Calculated properties

r2SCAN predicts that Y3Si6N11 in P4bm, tetragonal has a bulk modulus of 153 GPa. r2SCAN predicts that W2MnB4(015) in Immm, orthorhombic has a work function of 4.86 eV. r2SCAN predicts that GaNb3O6 in P6_3/mcm, hexagonal has a shear modulus of 117 GPa and a Young's modulus of 286 GPa. r2SCAN+rVV10 predicts that a neutral Se vacancy defect in BaSc2Se4 in Pnma, orthorhombic (Se-rich limit) has a formation energy of 4.04 eV. r2SCAN+rVV10 gives PbSn9O20 in P2/c, monoclinic a shear modulus of 85 GPa and a Young's modulus of 223 GPa. r2SCAN gives RhPdCu2ZnAl3(01-18) in R3m, rhombohedral (remark: on the first side of (01−18), nearest to Rh) a barrier to splitting gaseous H2 in r2SCAN of 0.09 eV. r2SCAN+rVV10 gives Y2NF3 in I-42d a shear modulus of 57 GPa and a Young's modulus of 149 GPa. r2SCAN gives Ni3PtN in Pm-3m, cubic a theoretical band gap of 0.00 eV. HSE06 gives Bi4Se5S in C2/m, monoclinic a theoretical band gap of 0.51 eV. r2SCAN+rVV10 predicts that K2CaSnCl6 in P2_1/c, monoclinic has a density of 2.60 g/cm³, an energy above competing phases of 25 meV/atom and a cohesive energy of 3.67 eV/atom. r2SCAN+rVV10 predicts that CuCdZnTe3 in Cm, monoclinic has a shear modulus of 13 GPa and a Young's modulus of 37 GPa. r2SCANh gives Zn7PtTa16O48 in C2/m, monoclinic a volume of 11.5 Å³/atom.